DFT results

Formula; System; Method; Remark; O K-edge absorption cross section at the 1st of 2 peaks [Mb]; Maximum cross-section σ_max of O K-edge absorption peak 2 of 2 [Mb]
amorphous InGaZnO4 of low density (5.53 g/cm³); O atom (neighbours Ga at 1.83 Å (which has 5 O), Zn at 1.96 Å (4 O), Zn at 2.03 Å (4 O), Zn at 2.23 Å (4 O)), defect-free, quenched sample 5, 1 eV broadening, energy scale calibrated to ZnO's measured peak; r2SCAN with a full core hole; "not checked against measurements; a learned potential made the glass"; 1.09; 1.15